Calculated properties

* MgO, Zn substitutional on Mg, ground-state structure at each charge state q: r2SCAN (remark: the supercell may bias an open shell's anisotropy; not checked against measurements) lowest principal value of the elastic dipole (positive if it expands the crystal) (charge +1, Fermi level at the valence band top) -0.1 eV, middle principal value of the elastic dipole (positive if it expands the crystal) (charge +1, Fermi level at the valence band top) 1.6 eV, highest principal value of the elastic dipole (positive if it expands the crystal) (charge +1, Fermi level at the valence band top) 1.8 eV
* cuprite (Cu2O), Na at an interstitial site, lowest-energy state along the hop path: HSE06 (remark: not checked against measurements) lowest principal value of the elastic dipole (positive if it expands the crystal) (charge +1, Fermi level at the valence band top) 0.7 eV, middle principal value of the elastic dipole (positive if it expands the crystal) (charge +1, Fermi level at the valence band top) 1.6 eV, highest principal value of the elastic dipole (positive if it expands the crystal) (charge +1, Fermi level at the valence band top) 4.9 eV
* 3C-SiC [F-43m], interstitial H, in the lowest form on its migration path: PBEsol (remark: not checked against measurements) lowest principal value of the elastic dipole (positive if it expands the crystal) (charge +1, Fermi level at the valence band top) -1.1 eV, middle principal value of the elastic dipole (positive if it expands the crystal) (charge +1, Fermi level at the valence band top) 4.6 eV, highest principal value of the elastic dipole (positive if it expands the crystal) (charge +1, Fermi level at the valence band top) 4.6 eV
* InGaZnO4 [P2/m, no. 10], Hf substitutional on In next to a Li substitutional on Zn, no cation disorder, lowest-energy defect geometry at each charge: r2SCAN (remark: not checked against measurements) lowest principal value of the elastic dipole (positive if it expands the crystal) (charge 0) -5.9 eV, middle principal value of the elastic dipole (positive if it expands the crystal) (charge 0) -4.9 eV, highest principal value of the elastic dipole (positive if it expands the crystal) (charge 0) -2.3 eV